Calculated properties

r2SCAN+D4 run on BaSr2CaS4 (Cmmm) finished: average electronic part of the relative permittivity = 4.418, orientationally averaged refractive index in the long-wavelength limit = 2.102
AK13 run on Th2N2Se (P-3m1), +2% uniaxial strain along [1-100] finished: average electronic part of the relative permittivity = 7.106, orientationally averaged refractive index in the long-wavelength limit = 2.666
r2SCAN+D3(BJ) run on langasite-type Ca3Al3Si2NbO14 finished: average electronic part of the relative permittivity = 3.157, orientationally averaged refractive index in the long-wavelength limit = 1.777, ne − no = 0.051
r2SCAN+D4 run on rock salt ZnO (Fm-3m, no. 225) finished: average electronic part of the relative permittivity = 4.739, orientationally averaged refractive index in the long-wavelength limit = 2.177, ne − no = 0.000 [expt.: ZnO (hexagonal, P63mc): size of the birefringence 0.016 (at 589 nm); ZnO (wurtzite, P63mc): electronic permittivity 3.75, refractive index 2.029 (300 K, one of two principal indices)]